At the B3LYP-D4/C-PCM level, the first transition state in the aqueous cleavage of the Sn-O bond of Sn(OH)3-OGa(OH)2(H2O) (a cluster model of an oxide of In, Ga, Zn or Sn, such as IGZO or ITO) by H3PO4 (3 further explicit waters, etchant at 1 mol/L, a path on which the metal first binds the new group; at this point: Sn-O forms) shows a magnitude of the imaginary wavenumber of 56 cm⁻¹.
According to ωB97X-D3(BJ), the transition state of the gas-phase ligand exchange ReCl5 + SiH3N(CH3)2 → Re(N(CH3)2)Cl4 + SiH3Cl (triplet path) has a magnitude of the imaginary wavenumber of 128 cm⁻¹, a net Hirshfeld charge on the first reactant moiety of -0.04 e and a net spin population (α − β) on the first reactant moiety of 1.97.
At the ωB97X-D3(BJ) level, the TS of the ligand exchange Pt(CH<sub>2</sub>CHCH<sub>2</sub>)<sub>2</sub>(g) + Si<sub>2</sub>H<sub>6</sub>(g) → PtH(CH<sub>2</sub>CHCH<sub>2</sub>)(g) + CH<sub>2</sub>CHCH<sub>2</sub>SiH<sub>2</sub>SiH<sub>3</sub>(g) (reaction step 1 of 2 on the singlet potential energy surface) shows a magnitude of the imaginary wavenumber of 86 cm⁻¹, a r_Pt–Si (extra reactant–reactant bond) of 2.89 Å, a MBO of the extra Pt–Si bond between the two reactants of 0.19 and a net Hirshfeld charge on the first reactant moiety of 0.08 e.
At the ωB97X-D3(BJ) level, the transition state of the gas-phase abstraction Ru(cymene)(chd) + CH3 → Ru(cyclo[CH2CHCHCHCHCH])(cymene) + CH4 (doublet path; chd: 1,3-cyclohexadiene, cymene: p-cymene) shows a magnitude of the imaginary wavenumber of 1554 cm⁻¹, a net Hirshfeld charge on the first reactant moiety of 0.05 e and a net spin population (α − β) on the first reactant moiety of 0.46.
At the ωB97X-D3(BJ) level, the transition state of the gas-phase ligand exchange ZrCl4 + SiF4 → ZrCl3F + SiClF3 (singlet path) shows a magnitude of the imaginary wavenumber of 83 cm⁻¹ and a net Hirshfeld charge on the first reactant moiety of 0.14 e.
According to ωB97X-D3(BJ), the gas-phase TS for protolytic formation of Rh(CH<sub>3</sub>CH<sub>2</sub>O)F<sub>5</sub> from RhF<sub>6</sub> and CH<sub>3</sub>CH<sub>2</sub>OH with release of HF (multiplicity 4) has a magnitude of the imaginary wavenumber of 130 cm⁻¹, a net Hirshfeld charge on the first reactant moiety of -0.33 e and a net spin population (α − β) on the first reactant moiety of 2.00.
According to ωB97X-D3(BJ), the transition state of the gas-phase protolysis WO2Cl2 + HN(CH3)2 → WO2(N(CH3)2)Cl + HCl (on the singlet surface) has a magnitude of the imaginary wavenumber of 373 cm⁻¹ and a net Hirshfeld charge on the first reactant moiety of -0.20 e.
At the ωB97X-D3(BJ) level, the transition state of the gas-phase silylation VCl4 + SiH2Cl2 → V(SiHCl2)Cl3 + HCl (doublet path) (remark: spin-contaminated) shows a magnitude of the imaginary wavenumber of 650 cm⁻¹, a r_V–H (extra reactant–reactant bond) of 1.95 Å, a MBO of the extra V–H bond between the two reactants of 0.16, a r_Cl–Si (extra reactant–reactant bond) of 2.93 Å, a net Hirshfeld charge on the first reactant moiety of -0.10 e and a net spin population (α − β) on the first reactant moiety of 1.37.